Calculated properties

tetragonal ZnSrAsF in P4/nmm, (100) surface plane, 6.1 Å film; DFT (PBEsol); electron affinity 3.01 eV
In4GaP4Sb in Imm2, (100) surface, 8.4 Å film; DFT (PBEsol); electron affinity 4.01 eV
monoclinic NaHClBr in Cm, (010) surface plane, 8.8 Å film; hybrid DFT (HSE06); electron affinity 1.95 eV
monoclinic strontium carbonate in P21/m, (010) surface plane, 10.1 Å film; DFT (PBEsol); electron affinity 1.89 eV
orthorhombic Ga3In2AsSb4 in Imm2, (010) surface plane, 8.8 Å film; DFT (PBEsol); electron affinity 4.23 eV
Sn2S3, neutral Sn-on-S antisite (3-fold site) in a sheet, 30-atom cell; HISS (remark: doubtful); electron affinity 5.08 eV
trigonal CaGeSeO6 in P312, (11-20) surface plane, 7.3 Å film; HISS+SOC; electron affinity 3.98 eV
monoclinic Cu2MgSiSe3Te in Cm, (010) surface plane, 12.2 Å film; hybrid DFT (HSE06); electron affinity 3.57 eV
MnCa2Br6, neutral Br vacancy (next to 3 Ca) in a sheet, 27-atom cell; DFT (LDA) (remark: doubtful); electron affinity 3.92 eV
rhombohedral SnCoF6 in R-3, (10-10) surface plane, 4.5 Å film; HSE12; electron affinity 5.86 eV
Rb2K2CdP2 in R-3m, (11-20) surface, 11.6 Å film; r²SCAN+D3(BJ); electron affinity 1.81 eV
NaTaOCl4 in C2/m, sheet, 2 layers; r²SCAN+D3(BJ) (remark: doubtful: the cells may differ in a second way, such as a distortion that only some of them made, so their differences needn't come from the stated change); electron affinity 4.81 eV
orthorhombic bismuth oxysulfide in Pnnm, (100) surface plane, 3.8 Å film; DFT (r2SCAN); electron affinity 3.14 eV
α-uranium(VI) oxide in P-3m1, (10-10) surface plane, 9.8 Å film; hybrid DFT (HSE06); electron affinity 5.32 eV
wurtzite-derived Mg2SbN3, (110) surface plane, 15.4 Å film; hybrid DFT (HSE06); electron affinity 3.72 eV
Tl4InI5, (010) film, about 10 Å thick, with Au for the outermost In; N12; electron affinity 3.51 eV